crystal; space group; method; remark; mean Fermi speed [10⁵ m/s]
rhombohedral Ba1 Cu1 Pt1 Zn1; R3m, No. 160; r2SCAN+SOC; doubtful; 4.767
tetragonal Nb3 Pd1; P4/mmm, No. 123; AM05; -; 3.654
cubic Pt1 Si2; Fm3̄m, No. 225; SCAN; doubtful; 7.570
hexagonal As1 Ca1 Ru1; P6̄m2, No. 187; MS2; doubtful; 3.532